Simulation summary

monoclinic hafnium dioxide, Mo in an interstitial position, M_tot = 1 μ_B at q = +5, M_tot = 2 μ_B at q = +4 / HSE06 hybrid DFT (remark: the spin is unsure; an unsure charge correction; such values missed their lab check) / emission linewidth at 0 K for electron capture by the +5 charge state 0.53 eV